DFT results

We ran DFT (PBE) on ordered Hf₀.₂₅Zr₀.₂₅Ti₀.₅IrSi (Pm) (shear strain of +3% between the [100] and [010] directions) and found that its average nearest-neighbor distance ⟨d_NN⟩ is 2.517 Å, its shortest Ir–neighbor distance in the first coordination shell is 2.399 Å and its maximum distance from Ir to its first-shell neighbors is 2.522 Å.
When CoSi₂ (Cmce) (at the lattice parameters of CoGe₂) is calculated with DFT (PBEsol), the average nearest-neighbor distance ⟨d_NN⟩ is 2.436 Å and the mean radius of the first coordination shell around the silicon site is 2.640 Å.
When Li₂O₂Ta (C2/m) (at the lattice parameters of Li₂VO₂) is calculated with DFT (PBEsol), the average nearest-neighbor distance ⟨d_NN⟩ is 1.906 Å and the average distance from the Ta site to its 6 nearest neighbors is 2.275 Å.
When ZrTe2 (P-3m1) (on the lattice of IrTe2) is calculated with rVV10, the average nearest-neighbor distance ⟨d_NN⟩ is 2.830 Å and the average distance from the Zr site to its 6 nearest neighbors is 2.830 Å.